First-principles data

Task: estimate the AM05 result for defect chalcopyrite Ga₂HgS₄ (space group I4̄, tetragonal).
Answer: electron effective mass m* 0.19 m_e

Q: What does LAK give for Ge₂ZrSnO₆ (space group R3m, rhombohedral)?
A: The electron effective mass m* is 0.73 m_e.

Q: What does DFT-PBEsol give for TaPb₂ScO₆ (space group P4/mmm, tetragonal) (remark: doubtful)?
A: The electron effective mass m* is 0.44 m_e.

Task: estimate the PBEsol+D3 result for MgB₂Cl₈ (space group P3̄m1, trigonal).
Answer: electron effective mass m* 0.69 m_e

Q: What does DFT-PBE give for AlGa₄InN₆ (space group P3m1, trigonal)?
A: The electron effective mass m* is 0.15 m_e.

Task: estimate the SCAN result for SnC₂O₆ (space group C222, orthorhombic).
Answer: electron effective mass m* 0.60 m_e

Task: estimate the WC result for Mo₂W₂S₇Se (space group Pm, monoclinic) (-1% axial strain in the [010] direction).
Answer: electron effective mass m* 0.63 m_e

Q: What does DFT-PBEsol give for ZnCd₂MgSe₄ (space group Amm2, orthorhombic)?
A: The electron effective mass m* is 0.09 m_e.

Q: What does DFT-PBE give for a two-dimensional structure of AgP₂BiSe₆?
A: The electron effective mass m* is 0.20 m_e.

Task: estimate the WC result for HfZn₂SiO₆ (space group R3, rhombohedral).
Answer: electron effective mass m* 0.35 m_e

Task: estimate the DFT-r2SCAN result for InScO₃ (space group R32, rhombohedral) (biaxially strained by +2% in the (0001) plane, cell otherwise fixed).
Answer: electron effective mass m* 0.36 m_e

Q: What does DFT-PBEsol give for ZnSiN₂ (space group R3̄m, rhombohedral) (+3.6% [0001]/[112̄0] shear strain)?
A: The electron effective mass m* is 0.38 m_e.

Q: What does DFT-PBE give for TaNbN2 (space group Imm2)?
A: The electron effective mass m* is 0.47 m_e.

Task: estimate the DFT-PBE result for Al₂In₂SbAs₃ (space group R3m, rhombohedral) (remark: doubtful: the gap is so narrow that the bands may be inverted).
Answer: electron effective mass m* 0.04 m_e

Q: What does revPBE+D3 give for AlGaNP (space group Pmc2₁, orthorhombic) (remark: doubtful: the gap is so narrow that the bands may be inverted)?
A: The electron effective mass m* is 0.26 m_e.

Task: estimate the DFT-r2SCAN result for SnAl₄O₈ (space group C2/m, monoclinic).
Answer: electron effective mass m* 0.43 m_e

Q: What does vdW-DF-C09 give for MoSSe (space group P6̄m2, hexagonal) (biaxially strained by +2% in the (0001) plane)?
A: The electron effective mass m* is 0.60 m_e.

Task: estimate the DFT-PBE result for CdCaSbI (space group Pmm2, orthorhombic) (external pressure of 1 GPa).
Answer: electron effective mass m* 0.25 m_e

Q: What does mBJ give for GaInO₃ II (biaxially strained by -1% in the (0001) plane)?
A: The electron effective mass m* is 0.32 m_e.

Q: What does DFT-PBE give for Pb₆OSe₅ (space group C2/m, monoclinic) (remark: doubtful)?
A: The electron effective mass m* is 0.11 m_e.

Task: estimate the DFT-PBEsol result for Sn₂GeSiO₈ (space group Cmmm, orthorhombic).
Answer: electron effective mass m* 0.20 m_e

Task: estimate the rSCAN result for Al₂GaInO₆ (space group R3, rhombohedral) (external pressure of 2.5 GPa).
Answer: electron effective mass m* 0.33 m_e

Q: What does DFT-PBE give for Be₂HgS₃ (space group P6₃mc, hexagonal)?
A: The electron effective mass m* is 0.24 m_e.

Q: What does revPBE give for Ti₂N₂ClBr (space group Pmm2, orthorhombic) (remark: doubtful)?
A: The electron effective mass m* is 0.32 m_e.